* SnZnO2 in P4mm, at 6 GPa: GLLB-SC CBM effective mass 0.43 m_0
* SnSi3C4 in P-43m, +1.6% uniaxial strain along [111], other dimensions held: DFT (PBE) CBM effective mass 0.54 m_0